At the r2SCAN+rVV10 level, HfO2 (polar orthorhombic Pca2₁) doped with Gd on 6.25% of the cation sublattice and charge-balanced by vacancies on 1.56% of O sites (clamped to the polar phase's (111) plane at -2% biaxial strain, in its own lowest orientation, one quasi-random Hf30Gd2O63 cell) shows an average effective coordination number of Gd of 6.4, an average bond length lav of Gd of 2.274 Å, an average effective coordination number of Hf of 6.7, an average bond length lav of Hf of 2.116 Å, an average effective coordination number of O of 3.4 and an average bond length lav of O of 2.120 Å.